CsSn2Br5 (space group I4/mcm) by r2SCAN+rVV10 => mass density 4.73 g cm⁻³, energy above the convex hull of competing phases -21 meV per atom, cohesive energy of the solid 3.07 eV per atom
rhombohedral KTi₄CO₄ (space group No. 166), NM calculation by r²SCAN => mass density 4.70 g cm⁻³, cohesive energy of the solid 6.15 eV per atom, DOS at E_F 0.638 per eV per atom